Calculated properties

Within LDA, Nb3Sb (Pm-3n) (remark: doubtful) is found to have a DOS near EF (about ±0.2 eV) of 0.462 states/eV per atom.
ordered In₀.₈Al₀.₂As₀.₂Sb₀.₈ (P4mm, tetragonal) was studied in r2SCAN (remark: doubtful: it includes the strain energy of another functional's geometry), where its formation energy equals 0.08 eV atom⁻¹.